DFT results

* monoclinic Li11Ta3O9F4 (Cm, #8): r2SCAN+rVV10 net moment 0.00 μB per atom
* Zr3Tc2Zn (P-3m1): DFT (PBE) net moment 0.00 μB per atom
* tetragonal CaTbBiTe (P4/mmm, #123): DFT (PBEsol) (remark: 4f moments left out) net moment 0.00 μB per atom
* cubic Ca2ZnH6 (Fm-3m, #225): DFT (LDA) net moment 0.00 μB per atom
* monoclinic NaAg2BiCl6 (C2/m, #12): r2SCAN+rVV10 net moment 0.00 μB per atom
* orthorhombic LiSi6As3 (Cmc21, #36): DFT (r2SCAN) net moment 0.00 μB per atom
* PdHfS4 (P-3m1): optB86b-vdW net moment 0.00 μB per atom
* orthorhombic NaTi2N3 (Imm2, #44): DFT (PBEsol) net moment 0.00 μB per atom
* β-PdZn (P4/mmm, #123): r2SCAN+rVV10 net moment 0.00 μB per atom
* orthorhombic LiYZnPo3 (Cmc21, #36): r2SCAN+rVV10 net moment 0.00 μB per atom
* triclinic MgZn(SeCN)4 (P-1, #2): DFT (r2SCAN) net moment 0.00 μB per atom
* monoclinic Rb3PbF7 (Cm, #8): r2SCAN+rVV10 net moment 0.00 μB per atom
* cubic MgIrSn (F-43m, #216): DFT (r2SCAN) net moment 0.00 μB per atom
* orthorhombic TcIrPt (Cmcm, #63): DFT (PBEsol) net moment 0.00 μB per atom
* orthorhombic Rb2PdC2 (Pnnm, #58): r2SCAN+rVV10 net moment 0.00 μB per atom
* orthorhombic ScGa (Cmcm, #63): DFT (r2SCAN) (remark: the magnetic order is undecided) net moment 0.10 μB per atom